| Crystal | System | Functional | Remark | Smallest-magnitude ¹¹⁹Sn A-tensor principal component [MHz] | A(¹¹⁹Sn) principal value (middle in magnitude) [MHz] | tin-119 hyperfine tensor eigenvalue with the largest absolute value [MHz] |
|---|---|---|---|---|---|---|
| rutile SnO2 | rhodium dopant on a tin site (Rh_Sn), charge +1, spin 1, about D2h symmetry, nucleus: Sn with 6 O at 2.05 to 2.10 Å, 3.2 Å from the atom with the most spin, mean of 2 alike | HSE06 | the isotropic part lacks core polarization | 51.3 | 51.8 | 53.4 |